First-principles data

crystal  case  functional  remark  result
α-SiO₂ (cristobalite) (101) functionalized with 4.9 OCH₃ groups per nm²  etch step (*O)3Si(OCH3) + HF(g) + H2O(g) → (*O)3SiF + CH3OH(g) + H2O(g) (HF replacing OCH3, with H2O as the proton's relay), 1.63 nm² cell  r²SCAN+rVV10  not checked against measurements  ΔE_ads of the co-adsorbed reactant pair (negative if favorable) -1.21 eV; E_rxn (non-interacting products minus non-interacting reactants) -0.16 eV; ΔE_rxn (separated reactants → separated products, best site found) -0.29 eV; reaction energy ΔE_r (free reactants to adsorbed products, desorption excluded) -0.52 eV; energy cost of releasing both volatile products from the surface into the gas phase 0.36 eV
AlN(10-10), with one OH on each top Al and one H on each top N  etch step *Al + *OH + HF(g) + H2O(g) → *Al-F + H2O(g) + H2O(g) (HF turning OH into H2O, with H2O as the proton's relay), 0.93 nm² cell  RPBE//r²SCAN+rVV10  not checked against measurements; the surface is metastable, as it has a lower form  ΔE_ads of the co-adsorbed reactant pair (negative if favorable) -0.51 eV; E_rxn (non-interacting products minus non-interacting reactants) -0.51 eV; ΔE_rxn (separated reactants → separated products, best site found) -0.51 eV; reaction energy ΔE_r (free reactants to adsorbed products, desorption excluded) -0.46 eV; energy cost of releasing both volatile products from the surface into the gas phase -0.05 eV
β-Si3N4(0001) with 6.0 NH2 and 6.0 NH per nm²  etch step (*N)2ZrF2 + HF(g) + H2O(g) → (*N)ZrF3 + *NH + H2O(g) (HF breaking the Zr-N back bond, with H2O as the proton's relay; once the site has reacted with 1 HF; Zr in place of the reacting Si atom; the site also has a dative bond to *NH; the site also has a dative bond to *NH2), 1.50 nm² cell  rev-vdW-DF2//r²SCAN+rVV10  not checked against measurements; a proton is already shared or passed in the adsorbed state  ΔE_ads of the co-adsorbed reactant pair (negative if favorable) -1.50 eV
fluorinated cubic bixbyite In₂O₃(111) with F density 10.1 nm⁻²  etch step *InF3 + *O + HF(g) + H2O(g) → *InF3-F + *O-H + H2O(g) (HF splitting its H-F bond over InF3 and O, with H2O as the proton's relay), at a site with one In that starts bonded to O at 2.09, O at 2.17, O at 2.29, F at 2.11, F at 2.16 and F at 2.24 Å, 1.78 nm² cell  HSE06-D3(BJ)//r²SCAN+rVV10  not checked against measurements; the surface has many forms, and lower ones may exist  ΔE_ads of the co-adsorbed reactant pair (negative if favorable) -1.90 eV
Ge(100)-(2×1) surface with one OH and one H per dimer (all OH on the same side of the dimer row)  etch step (*Ge)2(*GeH)Ge(OH) + HF(g) + HF(g) → (*Ge)2(*GeH)GeF + HF(g) + H2O(g) (HF replacing OH, with a second HF as the proton's relay), at the Ge that starts bonded to O at 1.80, Ge at 2.44, Ge at 2.45 and Ge at 2.52 Å, whose 1.80 Å bond breaks, 1.28 nm² cell  r²SCAN+rVV10  not checked against measurements  ΔE_ads of the co-adsorbed reactant pair (negative if favorable) -1.70 eV; E_rxn (non-interacting products minus non-interacting reactants) -0.27 eV; reaction energy ΔE_r (free reactants to adsorbed products, desorption excluded) -1.33 eV; energy cost of releasing both volatile products from the surface into the gas phase 1.05 eV
Si(110) with a monolayer of H (one on each outermost Si atom)  etch step (*Si)(*SiH)2Si(OH) + H2O(g) + NH3(g) → (*SiH)2Si(OH)2 + *SiH + NH3(g) (H2O breaking the Si-Si back bond, with NH3 as the proton's relay), 1.25 nm² cell  RPBE//r²SCAN+rVV10  not checked against measurements  ΔE_ads of the co-adsorbed reactant pair (negative if favorable) -0.39 eV; E_rxn (non-interacting products minus non-interacting reactants) -0.15 eV; reaction energy ΔE_r (free reactants to adsorbed products, desorption excluded) -0.13 eV; desorption energy of the gas-phase product -0.02 eV
hydroxylated rutile SnO2(110), with 4.7 terminal OH and 4.7 bridging OH per nm²  etch step *Sn + *OH + HF(g) + HF(g) → *Sn-F + HF(g) + H2O(g) (HF turning OH into H2O, with a second HF as the proton's relay), 1.29 nm² cell  r²SCAN+rVV10  not checked against measurements; sensitive to the slab's thickness  ΔE_ads of the co-adsorbed reactant pair (negative if favorable) -1.28 eV; E_rxn (non-interacting products minus non-interacting reactants) -0.22 eV; reaction energy ΔE_r (free reactants to adsorbed products, desorption excluded) -1.50 eV; energy cost of releasing both volatile products from the surface into the gas phase 1.29 eV